Computed values

Formula & System & Theory & Remark & ΔH$_{r}$ at 298 K [eV] \\
\hline
the reaction MoCl4(g) + 2 CH3CH(CH3)OH(g) → Mo(s) + 2 CH3C(CH3)O(g) + 4 HCl(g) & - & ωB97M(2) with measured sublimation enthalpies & the same calculation in ωB97M-V missed its lab check & 0.86 \\
the reaction Rh(acac)(CO)2(g) + 3/2 N2H4(g) → Rh(s) + 3 HCN(g) + 4 CO(g) + 5 H2(g) & acac: acetylacetonate & CCSD(T) with measured sublimation enthalpies & - & 4.58 \\
reaction Ru(CH2CHCH2)2(cod)(g) + 39/2 O2(g) → Ru(s) + 14 CO2(g) + 11 H2O(g) & cod: 1,5-cyclooctadiene & ωB97M-V with measured sublimation enthalpies & this method missed its lab check & -85.37 \\